Computed values

| Compound | Case | Method | Remark | Ga 2p3/2 binding energy shift relative to the substrate peak [eV] |
|---|---|---|---|---|
| amorphous InGaZnO4 with 6.9 OH per nm² | Ga atom (bonded to 3 C, and to O of the surface) of intact adsorbed GaMe3, coverage 0.86 per nm² | PBEsol ΔSCF on r2SCAN+rVV10 geometries | its lab check passed, but had no case like this; one small patch, and a learned potential made the glass; the surface is metastable, as it has a lower form; at best metastable, as a reacted form is lower | -0.57 |